Crystal  System  Functional  Remark  Result
the aqueous cleavage of the Hf-O bond of Hf(OH)3-OHf(OH)3 (a cluster model of HfO2) by H3PO4  3 further explicit waters, etchant at 1 mol/L, a path on which the metal first binds the new group  ωB97M-V/SMD//B3LYP-D4  this method missed its lab check; the change with temperature is unreliable; a lower path may exist; the metal has fewer neighbors than in many solids, so may react far more easily than its film; the metal may hold too few waters; ωB97M-V's barriers on metals are below measured ones; forms with a further bridge, which can be much lower, were left out  Gibbs free energy barrier at 80 °C (largest rise from the reactants or any preceding minimum, including off-path minima) 54.2 kJ/mol; base-10 logarithm of the per-bond Eyring rate in s⁻¹ at 80 °C and an etchant concentration of 1 mol L⁻¹ 4.9; Gibbs free energy barrier at 160 °C (largest rise from the reactants or any preceding minimum, including off-path minima) 54.1 kJ/mol; base-10 logarithm of the per-bond Eyring rate in s⁻¹ at 160 °C and an etchant concentration of 1 mol L⁻¹ 6.4
aqueous-phase Ge-H cleavage reaction between HF and the Ge(SiH$_3$)F$_2$-H cluster representing SiGe  3 added explicit waters, c(etchant) = 1 mol/L, along the associative path  ωB97M-V/SMD//B3LYP-D4  this method missed its lab check; the change with temperature is unreliable; ωB97M-V's barriers for Ge and SiGe are far above those from measured etch rates  Gibbs energy of activation at 80 °C taken as the largest increase from the reactants or any preceding minimum 127.9 kJ/mol; base-10 logarithm of the per-bond Eyring rate in s⁻¹ at 80 °C and an etchant concentration of 1 mol L⁻¹ -6.1
Si-O bond breaking by HF$_2$⁻(aq) in SiO$_2$ modeled as a Si(OSiH$_3$)(OH)$_2$-OH cluster  3 added explicit waters, c(etchant) = 1 mol/L, along the associative path  ωB97M-V/SMD//B3LYP-D4  this method missed its lab check; the change with temperature is unreliable  Gibbs energy of activation at 80 °C taken as the largest increase from the reactants or any preceding minimum 57.6 kJ/mol; base-10 logarithm of the per-bond Eyring rate in s⁻¹ at 80 °C and an etchant concentration of 1 mol L⁻¹ 4.3
Si–N bond-breaking reaction of Si(OH)$_3$-NH$_2$ (a cluster representing silicon nitride) with HF and H$_3$PO$_4$ in water  associative reaction path, 1 M etchant as a preformed complex, 3 added explicit waters  ωB97M-V/SMD//B3LYP-D4  this method missed its lab check; the change with temperature is unreliable; ωB97M-V's Si-N barriers are far below those from measured etch rates  Gibbs energy of activation at 80 °C taken as the largest increase from the reactants or any preceding minimum 23.8 kJ/mol; log10 of the Eyring rate constant per bond (s⁻¹) at 80 °C and 1 M preassociated etchant 9.3; Gibbs energy of activation at 160 °C taken as the largest increase from the reactants or any preceding minimum 29.8 kJ/mol; log10 of the Eyring rate constant per bond (s⁻¹) at 160 °C and 1 M preassociated etchant 9.4
Si–C bond-breaking reaction of Si(OH)F$_2$-CH$_2$SiH$_3$ (a cluster modeling SiC or SiCO) with F⁻ in water  3 added explicit waters, c(etchant) = 1 mol/L, along the associative path  ωB97M-V/SMD//B3LYP-D4  this method missed its lab check; the change with temperature is unreliable  Gibbs energy of activation at 80 °C taken as the largest increase from the reactants or any preceding minimum 150.0 kJ/mol; base-10 logarithm of the per-bond Eyring rate in s⁻¹ at 80 °C and an etchant concentration of 1 mol L⁻¹ -9.3
Si(OH)$_3$-SiH$_3$ + H2O (F⁻-assisted aqueous Si–Si cleavage, Si cluster model)  3 added explicit waters, c(etchant) = 1 mol/L, along the associative path  ωB97M-V/SMD//B3LYP-D4  this method missed its lab check; the change with temperature is unreliable  Gibbs energy of activation at 80 °C taken as the largest increase from the reactants or any preceding minimum 82.9 kJ/mol; base-10 logarithm of the per-bond Eyring rate in s⁻¹ at 80 °C and an etchant concentration of 1 mol L⁻¹ 0.6
the aqueous cleavage of the Hf-O bond of Hf(OH)3-OHf(OH)3 (a cluster model of HfO2) by HF  3 further explicit waters, etchant at 1 mol/L, a path on which the metal first binds the new group  ωB97M-V/SMD//B3LYP-D4  this method missed its lab check; the change with temperature is unreliable; the metal has fewer neighbors than in many solids, so may react far more easily than its film; the metal may hold too few waters; ωB97M-V's barriers on metals are below measured ones; forms with a further bridge, which can be much lower, were left out  Gibbs energy of activation at 80 °C taken as the largest increase from the reactants or any preceding minimum 59.6 kJ/mol; base-10 logarithm of the per-bond Eyring rate in s⁻¹ at 80 °C and an etchant concentration of 1 mol L⁻¹ 4.0
aqueous wet-etch step in which two HF together break the Si-O bond of the SiO$_2$ model SiF$_3$-OSi(OH)$_3$  associative reaction path, 1 M etchant as a preformed complex, 3 added explicit waters  ωB97M-V/SMD//B3LYP-D4  this method missed its lab check; the change with temperature is unreliable  Gibbs energy of activation at 80 °C taken as the largest increase from the reactants or any preceding minimum 51.6 kJ/mol; log10 of the Eyring rate constant per bond (s⁻¹) at 80 °C and 1 M preassociated etchant 5.2
hydrolytic cleavage of the boron–nitrogen bond of the SiBN model compound B(OH)$_2$-NHSiH$_3$ facilitated by aqueous H$_3$PO$_4$  3 added explicit waters, c(etchant) = 1 mol/L, along the associative path  ωB97M-V/SMD//B3LYP-D4  this method missed its lab check; the change with temperature is unreliable  Gibbs energy of activation at 80 °C taken as the largest increase from the reactants or any preceding minimum 71.4 kJ/mol; base-10 logarithm of the per-bond Eyring rate in s⁻¹ at 80 °C and an etchant concentration of 1 mol L⁻¹ 2.3; Gibbs energy of activation at 160 °C taken as the largest increase from the reactants or any preceding minimum 87.1 kJ/mol; base-10 logarithm of the per-bond Eyring rate in s⁻¹ at 160 °C and an etchant concentration of 1 mol L⁻¹ 2.5
the aqueous cleavage of the Ge-H bond of Ge(GeH3)2(SiH3)-H (a cluster model of SiGe) by HF2⁻  3 further explicit waters, etchant at 1 mol/L, direct path with no adduct  ωB97M-V/SMD//B3LYP-D4  this method missed its lab check; the change with temperature is unreliable; ωB97M-V's barriers for Ge and SiGe are far above those from measured etch rates  Gibbs energy of activation at 80 °C taken as the largest increase from the reactants or any preceding minimum 144.1 kJ/mol; base-10 logarithm of the per-bond Eyring rate in s⁻¹ at 80 °C and an etchant concentration of 1 mol L⁻¹ -8.4
aqueous cleavage of the Ti-N bond of Ti(OH)3-NHTi(OH)3 (a cluster model of the oxidised surface of a nitride of Ti) by HO2⁻ (keeping its O-O bond)  3 additional explicit H₂O, etchant at 1 mol L⁻¹, path starting with binding of the new group at the metal center  ωB97M-V/SMD//B3LYP-D4  this method missed its lab check; the change with temperature is unreliable; a lower path may exist; the metal has fewer neighbors than in many solids, so may react far more easily than its film; the metal may hold too few waters; ωB97M-V's barriers on metals are below measured ones; forms with a further bridge, which can be much lower, were left out  Gibbs free energy barrier at 80 °C (largest rise from the reactants or any preceding minimum, including off-path minima) 38.0 kJ/mol; base-10 logarithm of the per-bond Eyring rate in s⁻¹ at 80 °C and an etchant concentration of 1 mol L⁻¹ 7.2
the aqueous cleavage of the Si-O bond of Si(OH)2(O⁻)-OSiH3 (a cluster model of SiO2 in an alkali) by F⁻  3 further explicit waters, etchant at 1 mol/L, associative path  ωB97M-V/SMD//B3LYP-D4  this method missed its lab check; the change with temperature is unreliable; continuum solvation is poor at so high a charge  Gibbs energy of activation at 80 °C taken as the largest increase from the reactants or any preceding minimum 68.5 kJ/mol; base-10 logarithm of the per-bond Eyring rate in s⁻¹ at 80 °C and an etchant concentration of 1 mol L⁻¹ 2.7
aqueous oxidation of the Si-Si bond of Si(BH3⁻)(SiH3)(OH)-SiH3 (a cluster model of silicon with boron) by peracetic acid  concerted oxidation with 3 additional explicit waters, etchant concentration 1 mol L⁻¹  ωB97M-V/SMD//B3LYP-D4  this method missed its lab check; the change with temperature is unreliable  Gibbs energy of activation at 80 °C taken as the largest increase from the reactants or any preceding minimum 120.3 kJ/mol; base-10 logarithm of the per-bond Eyring rate in s⁻¹ at 80 °C and an etchant concentration of 1 mol L⁻¹ -4.9
the aqueous cleavage of the Ta-O bond of TaO(OH)2-OTaO(OH)2 (a cluster model of Ta2O5) by HF with H3O⁺  3 further explicit waters, etchant at 1 mol/L, its parts already together, a path on which the metal first binds the new group  ωB97M-V/SMD//B3LYP-D4  this method missed its lab check; the change with temperature is unreliable; the metal has fewer neighbors than in many solids, so may react far more easily than its film; the metal may hold too few waters; ωB97M-V's barriers on metals are below measured ones; forms with a further bridge, which can be much lower, were left out  Gibbs energy of activation at 80 °C taken as the largest increase from the reactants or any preceding minimum 71.8 kJ/mol; log10 of the Eyring rate constant per bond (s⁻¹) at 80 °C and 1 M preassociated etchant 2.2
Si-Si cleavage reaction between F⁻(aq) and the Si(SiH$_3$)$_2$(OH)-SiH$_3$ cluster model of silicon  1 further explicit water, etchant at 1 mol/L, associative path  ωB97M-V/SMD//B3LYP-D4  this method missed its lab check; the change with temperature is unreliable; B3LYP-D4 and ωB97M-V disagree, so the saddle may be misplaced; with so few waters the separated reactants lie too high, so the etchant seems too reactive  Gibbs energy of activation at 80 °C taken as the largest increase from the reactants or any preceding minimum 31.1 kJ/mol; base-10 logarithm of the per-bond Eyring rate in s⁻¹ at 80 °C and an etchant concentration of 1 mol L⁻¹ 8.3
Ge-Si bond breaking by HF$_2$⁻(aq) in SiGe modeled as a Ge(SiH$_3$)$_3$-SiH$_3$ cluster  explicit solvation by 3 extra waters, 1 molar etchant, direct channel, not via an adduct  ωB97M-V/SMD//B3LYP-D4  this method missed its lab check; the change with temperature is unreliable; ωB97M-V's barriers for Ge and SiGe are far above those from measured etch rates  Gibbs energy of activation at 80 °C taken as the largest increase from the reactants or any preceding minimum 187.0 kJ/mol; base-10 logarithm of the per-bond Eyring rate in s⁻¹ at 80 °C and an etchant concentration of 1 mol L⁻¹ -14.8
InCl$_2$(H$_2$O)-SbH$_2$ + Br$_2$ reaction in water (In–Sb bond oxidation, cluster model of InSb)  concerted oxidation with 3 additional explicit waters, etchant concentration 1 mol L⁻¹  ωB97M-V/SMD//B3LYP-D4  this method missed its lab check; the change with temperature is unreliable; rough, as its top isn't a saddle; B3LYP-D4 and ωB97M-V disagree, so the saddle may be misplaced; the metal has fewer neighbors than in many solids, so may react far more easily than its film; the metal may hold too few waters; ωB97M-V's barriers on metals are below measured ones  Gibbs energy of activation at 80 °C taken as the largest increase from the reactants or any preceding minimum 55.4 kJ/mol; base-10 logarithm of the per-bond Eyring rate in s⁻¹ at 80 °C and an etchant concentration of 1 mol L⁻¹ 4.7
Nb-N scission by OH⁻ at an oxidized Nb nitride surface (aqueous, cluster model NbO(OH)2-NHNbO(OH)2)  hydrolysis reaction, 3 additional explicit waters, etchant concentration 1 mol/L  ωB97M-V/SMD//B3LYP-D4  this method missed its lab check; the change with temperature is unreliable; the metal has fewer neighbors than in many solids, so may react far more easily than its film; the metal may hold too few waters; ωB97M-V's barriers on metals are below measured ones; forms with a further bridge, which can be much lower, were left out  Gibbs energy of activation at 80 °C taken as the largest increase from the reactants or any preceding minimum 54.0 kJ/mol; base-10 logarithm of the per-bond Eyring rate in s⁻¹ at 80 °C and an etchant concentration of 1 mol L⁻¹ 4.9
aqueous Ge–Si cleavage reaction between HF$_2$⁻ and Ge(OSiH$_3$)$_2$(SiH$_3$)-SiH$_3$ (a molecular model of SiGe with a native oxide overlayer)  3 added explicit waters, c(etchant) = 1 mol/L, along the associative path  ωB97M-V/SMD//B3LYP-D4  this method missed its lab check; the change with temperature is unreliable; rough, as its top isn't a saddle; ωB97M-V's barriers for Ge and SiGe are far above those from measured etch rates  Gibbs energy of activation at 80 °C taken as the largest increase from the reactants or any preceding minimum 152.3 kJ/mol; base-10 logarithm of the per-bond Eyring rate in s⁻¹ at 80 °C and an etchant concentration of 1 mol L⁻¹ -9.7
the aqueous cleavage of the Si-N bond of Si(NHSiH3)(NH2)2-NH2 (a cluster model of silicon nitride) by OH⁻  3 further explicit waters, etchant at 1 mol/L, associative path  ωB97M-V/SMD//B3LYP-D4  this method missed its lab check; the change with temperature is unreliable; ωB97M-V's Si-N barriers are far below those from measured etch rates  Gibbs energy of activation at 80 °C taken as the largest increase from the reactants or any preceding minimum 72.0 kJ/mol; base-10 logarithm of the per-bond Eyring rate in s⁻¹ at 80 °C and an etchant concentration of 1 mol L⁻¹ 2.2
hydrolytic cleavage of the silicon–oxygen bond of the SiO$_2$ model compound Si(OH)$_3$-OSi(OH)F$_2$ facilitated by aqueous H$_3$PO$_4$  3 added explicit waters, c(etchant) = 1 mol/L, along the associative path  ωB97M-V/SMD//B3LYP-D4  this method missed its lab check; the change with temperature is unreliable  Gibbs energy of activation at 80 °C taken as the largest increase from the reactants or any preceding minimum 88.1 kJ/mol; base-10 logarithm of the per-bond Eyring rate in s⁻¹ at 80 °C and an etchant concentration of 1 mol L⁻¹ -0.2; Gibbs energy of activation at 160 °C taken as the largest increase from the reactants or any preceding minimum 108.0 kJ/mol; base-10 logarithm of the per-bond Eyring rate in s⁻¹ at 160 °C and an etchant concentration of 1 mol L⁻¹ -0.1
aqueous-phase scission of the silicon–oxygen bond in Si(OH)$_3$-OSiH$_3$ (a molecular model for SiO$_2$) by the F⁻ ion  6 added explicit waters, c(etchant) = 1 mol/L, along the associative path  ωB97M-V/SMD//B3LYP-D4  this method missed its lab check; the change with temperature is unreliable  Gibbs energy of activation at 80 °C taken as the largest increase from the reactants or any preceding minimum 68.7 kJ/mol; base-10 logarithm of the per-bond Eyring rate in s⁻¹ at 80 °C and an etchant concentration of 1 mol L⁻¹ 2.7
aqueous cleavage of the Si-O bond of Si(OSiH3)2(CH3)-OSiH3 (a cluster model of a low-k organosilicate) by HF with acetic acid  associative reaction path, 1 M etchant as a preformed complex, 3 added explicit waters  ωB97M-V/SMD//B3LYP-D4  this method missed its lab check; the change with temperature is unreliable  Gibbs energy of activation at 80 °C taken as the largest increase from the reactants or any preceding minimum 83.4 kJ/mol; log10 of the Eyring rate constant per bond (s⁻¹) at 80 °C and 1 M preassociated etchant 0.5
the aqueous oxidation of the Si-Ge bond of Si(GeH3)F2-GeH3 (a cluster model of SiGe) by H2O2  3 further explicit waters, etchant at 1 mol/L, multistep oxidation  ωB97M-V/SMD//B3LYP-D4  this method missed its lab check; the change with temperature is unreliable; ωB97M-V's barriers for Ge and SiGe are far above those from measured etch rates  Gibbs energy of activation at 80 °C taken as the largest increase from the reactants or any preceding minimum 87.9 kJ/mol; base-10 logarithm of the per-bond Eyring rate in s⁻¹ at 80 °C and an etchant concentration of 1 mol L⁻¹ -0.1
the aqueous cleavage of the Si-H bond of Si(SiH3)3-H (a cluster model of silicon) by OH⁻ with N(CH3)4⁺  3 further explicit waters, etchant at 1 mol/L, its parts already together, associative path  ωB97M-V/SMD//B3LYP-D4  this method missed its lab check; the change with temperature is unreliable  Gibbs energy of activation at 80 °C taken as the largest increase from the reactants or any preceding minimum 85.1 kJ/mol; log10 of the Eyring rate constant per bond (s⁻¹) at 80 °C and 1 M preassociated etchant 0.3
hydrolytic cleavage of the silicon–oxygen bond of the SiO$_2$ model compound Si(OH)$_2$F-OSiH$_3$ facilitated by aqueous NH$_3$  3 added explicit waters, c(etchant) = 1 mol/L, along the associative path  ωB97M-V/SMD//B3LYP-D4  this method missed its lab check; the change with temperature is unreliable  Gibbs energy of activation at 80 °C taken as the largest increase from the reactants or any preceding minimum 57.0 kJ/mol; base-10 logarithm of the per-bond Eyring rate in s⁻¹ at 80 °C and an etchant concentration of 1 mol L⁻¹ 4.4
the aqueous cleavage of the Si-N bond of Si(OSiH3)(NH2)2-NHSiH3 (a cluster model of silicon oxynitride) by F⁻  3 further explicit waters, etchant at 1 mol/L, associative path  ωB97M-V/SMD//B3LYP-D4  this method missed its lab check; the change with temperature is unreliable; ωB97M-V's Si-N barriers are far below those from measured etch rates  Gibbs energy of activation at 80 °C taken as the largest increase from the reactants or any preceding minimum 87.5 kJ/mol; base-10 logarithm of the per-bond Eyring rate in s⁻¹ at 80 °C and an etchant concentration of 1 mol L⁻¹ -0.1
H$_3$PO$_4$-mediated Si–N bond scission in the SiCN model cluster Si(NH$_2$)$_3$-N(CH$_3$)$_2$ in water  3 added explicit waters, c(etchant) = 1 mol/L, along the associative path  ωB97M-V/SMD//B3LYP-D4  this method missed its lab check; the change with temperature is unreliable; probably overstates the barrier, as another protonated group would leave first; ωB97M-V's Si-N barriers are far below those from measured etch rates  Gibbs energy of activation at 80 °C taken as the largest increase from the reactants or any preceding minimum 48.2 kJ/mol; base-10 logarithm of the per-bond Eyring rate in s⁻¹ at 80 °C and an etchant concentration of 1 mol L⁻¹ 5.7; Gibbs energy of activation at 160 °C taken as the largest increase from the reactants or any preceding minimum 48.0 kJ/mol; base-10 logarithm of the per-bond Eyring rate in s⁻¹ at 160 °C and an etchant concentration of 1 mol L⁻¹ 7.2
cleavage of the Si-N bond in Si(NHSiH$_3$)F$_2$-NHSiH$_3$ (a Si3N4 model cluster) by aqueous F⁻  3 added explicit waters, c(etchant) = 1 mol/L, along the associative path  ωB97M-V/SMD//B3LYP-D4  this method missed its lab check; the change with temperature is unreliable; ωB97M-V's Si-N barriers are far below those from measured etch rates  Gibbs free energy barrier at 80 °C (largest rise from the reactants or any preceding minimum, including off-path minima) 64.0 kJ/mol; base-10 logarithm of the per-bond Eyring rate in s⁻¹ at 80 °C and an etchant concentration of 1 mol L⁻¹ 3.4
hydrolytic cleavage of the germanium–silicon bond of the SiGe model compound GeH(SiH$_3$)F-SiH$_3$ by H2O in an aqueous medium  associative reaction in pure water with 3 more waters included explicitly  ωB97M-V/SMD//B3LYP-D4  this method missed its lab check; the change with temperature is unreliable; ωB97M-V's barriers for Ge and SiGe are far above those from measured etch rates  Gibbs energy of activation at 80 °C taken as the largest increase from the reactants or any preceding minimum 172.3 kJ/mol; log10 of the reaction rate per bond in 1/s from the Eyring equation for pure water at 80 °C -12.6; Gibbs energy of activation at 160 °C taken as the largest increase from the reactants or any preceding minimum 185.0 kJ/mol; log10 of the reaction rate per bond in 1/s from the Eyring equation for pure water at 160 °C -9.3
cleavage of the Ge–O bond by H$_2$O$_2$ (O–O bond retained) in water for the GeH$_2$(SiH$_3$)-OH cluster model of SiGe  3 added explicit waters, c(etchant) = 1 mol/L, along the associative path  ωB97M-V/SMD//B3LYP-D4  this method missed its lab check; the change with temperature is unreliable  Gibbs energy of activation at 80 °C taken as the largest increase from the reactants or any preceding minimum 104.7 kJ/mol; base-10 logarithm of the per-bond Eyring rate in s⁻¹ at 80 °C and an etchant concentration of 1 mol L⁻¹ -2.6
aqueous cleavage of the Si-H bond of SiH(SiH3)2-H (a cluster model of silicon) by OH⁻ with N(CH3)4⁺  associative reaction path, 1 M etchant as a preformed complex, 3 added explicit waters  ωB97M-V/SMD//B3LYP-D4  this method missed its lab check; the change with temperature is unreliable; rough, as its top isn't a saddle  Gibbs energy of activation at 80 °C taken as the largest increase from the reactants or any preceding minimum 71.8 kJ/mol; log10 of the Eyring rate constant per bond (s⁻¹) at 80 °C and 1 M preassociated etchant 2.2